Computed values

| Compound | Symmetry | Theory | Result |
|---|---|---|---|
| monoclinic Sc5Ga | Cm, no. 8 | DFT (r2SCAN) | plasma frequency 1.96 eV; rms Fermi velocity 2.44 ×10⁵ m/s; resistivity times mean free path 34.9 ×10⁻¹⁶ Ω m²; lowest plasma frequency 0.54 eV; highest plasma frequency 3.28 eV; resistivity times mean free path along best axis 13.0 ×10⁻¹⁶ Ω m² |
| Sc2MnFe2 | Pmmn | DFT (r2SCAN) | nearest neighbours (Fe–Fe) 2.42 Å; nearest neighbours (Mn–Fe) 2.43 Å; nearest neighbours (Sc–Fe) 2.77 Å |